First-principles data

At the MACE-MPA-0 (machine-learned potential) level, Co1 Cu1 Mo6 (Pm-3) shows a polycrystalline P-wave velocity of 6.286 km/s, a polycrystalline shear wave velocity of 3.059 km/s and a Debye temperature (elastic) of 415.6 K. At the r²SCAN level, Ba2 Hf4 O12 Pb1 Sr1 (I4/mmm) shows a length of lattice vector a of 5.852 Å, a unit-cell parameter c of 16.55 Å, a theoretical density of 8.646 g cm⁻³, an average nearest-neighbor distance of 2.233 Å, a minimum first-shell distance around Ba of 2.926 Å and a maximum first-shell bond length around barium of 2.956 Å. According to PBE, Mo1 O9 W2 (Cmmm) (applied [010]–[100] shear of +3.38%) (remark: doubtful: the gap is so narrow that the bands may be crossed or inverted) has a calculated smallest direct gap of 0.813 eV. According to r²SCAN+rVV10, CrMoC (I-4m2) (on the lattice of WMoC) has a calculated E_gap of 0.00 eV. At the SevenNet-l3i5 (machine-learned potential) level, Ge13 Si1 (R3m) (+3% (10-10) biaxial strain) shows a volume of 24.3 Å^3/atom. According to optB88-vdW, CrNbS4 (P-6m2) (remark: doubtful) has a near-Fermi-level density of states (DOS, window half-width ≈ 0.2 eV) of 0.502 states/eV per atom. According to MS2, C5 Si4 Sn1 (I-4) (remark: doubtful) has a CBM effective mass of 0.30 m₀. At the PBE level, C2 Ge2 Si3 Sn1 (Pmm2) (uniaxial [010] strain of +1.5%, laterally clamped) shows a near-Fermi-level density of states (DOS, window half-width ≈ 0.2 eV) of 0.337 states/eV per atom. At the HSE06 level, Zr5Se6Te4 (P3m1) shows a calculated E_gap of 0.00 eV. At the r²SCAN level, In1 N4 Sc1 Y2 (R-3m) shows a mh* (harmonic average over directions) of 0.584 m₀. At the PBE level, Ag7 In1 O4 (C2/m) (pressure: 10 GPa) shows a length of lattice vector a of 6.358 Å, a lattice parameter b of 5.838 Å, a unit-cell parameter c of 11.04 Å, a theoretical density of 7.990 g cm⁻³, an average nearest-neighbor distance of 2.077 Å and a minimum first-shell distance around In of 2.239 Å. According to RPBE, BaCu3Ga4 (P4/mmm) has an E_f of -0.17 eV per atom.